Simulation summary

Q: What does AM05 give for Ti2SrBaO6 (P4/mmm, tetragonal) (+1.6% strain along [001], no Poisson relaxation)?
A: The elastic strain energy is 3.042 meV per atom and the axial stress under uniaxial loading (tensile positive) is 4.907 GPa.